First-principles data

Q: What does HSE06 give for YMnFeO4 (space group P2_1/c)?
A: The calculated energy band gap is 2.15 eV.

Q: What does HSE06 give for Ca2Hf7O16 (space group R-3)?
A: The calculated energy band gap is 5.98 eV.

Q: What does GW (G0W0 from r2SCAN) give for Ba2AlTaO6 (space group Fm-3m) (start: r²SCAN)?
A: The calculated energy band gap is 5.71 eV.

Task: estimate the r2SCAN result for PrPt6B2 (space group P6/mmm) (remark: 4f levels left out).
Answer: calculated energy band gap 0.00 eV

Task: estimate the r2SCAN result for MgVRuIr (space group Pmma).
Answer: calculated energy band gap 0.00 eV

Q: What does r2SCAN give for GdGe39SbSe32S7 (space group P1)?
A: The calculated energy band gap is 1.30 eV.

Task: estimate the DD-r2SCANH with spin-orbit coupling result for CuGaSi2P4 (space group I-42m).
Answer: calculated energy band gap 1.12 eV

Task: estimate the r2SCAN result for Sr4Bi2Se (space group I-42d).
Answer: calculated energy band gap 1.15 eV